Simulation summary

At the HSE06 level, W5O11(PO4)2 (P21/c) shows a calculated energy band gap of 0.00 eV.
At the HSE06 level, monoclinic LiCrP2Se6 (C2, no. 5) shows a calculated energy band gap of 2.10 eV.
At the HSE06 level, monoclinic BaAs2Se4 (Cc, no. 9) shows a calculated energy band gap of 1.89 eV.
According to HSE06, orthorhombic K2CdSiO4 (Pca21, no. 29) has a calculated energy band gap of 4.41 eV.
According to HSE06, Cu3TiS4 (P-43m) has a calculated energy band gap of 0.00 eV.
According to HSE06, monoclinic C6H16AuBF4N4 (C2/c, no. 15) has a calculated energy band gap of 2.87 eV.
At the HSE06 level, monoclinic P2Te4O13 (P21/c, no. 14) shows a calculated energy band gap of 4.51 eV.
According to HSE06, cubic intermetallic LiYAuGa (F-43m, no. 216) has a calculated energy band gap of 0.42 eV.